DFT results

orthorhombic HfTiN (hafnium titanium nitride) (Pmn2₁, orthorhombic) | PET-MAD-S 1.6 (machine-learned potential) | compression modulus 184 GPa
orthorhombic TaWSi₂C₄ (P222₁, orthorhombic), superlattice with 2/2 periodicity | PET-OMAD-S (machine-learned potential) | compression modulus 216 GPa
cassiterite (tin dioxide) | rigid-ion Morse (force field) | compression modulus 214 GPa; vs observed: bulk modulus = 205 GPa
trigonal Ni-Sn-Bi compound Ni₂SnBi (P3̄m1, trigonal), superlattice with 2/2 periodicity | MACE-MPA-0 (machine-learned potential) | compression modulus 91 GPa
rhombohedral CoNiSi₂Ge₂ (R3̄m, rhombohedral), superlattice with 4/4 periodicity | MACE-MPA-0 (machine-learned potential) | compression modulus 148 GPa
Fe2MnCoPd2Ni2 (Pmmm), 1 + 1 superlattice | MACE-MPA-0 (machine-learned potential) | compression modulus 165 GPa
hexagonal Mo-W-Ru-Co compound MoWRu₄Co₂ (P6̄m2, hexagonal), superlattice with 1/1 periodicity | MACE-MPA-0 (machine-learned potential) | compression modulus 293 GPa
monoclinic CeYCu₂Zn₂P₄ (Pm, monoclinic), superlattice with 1/1 periodicity | PET-OMat-S (machine-learned potential) | compression modulus 84 GPa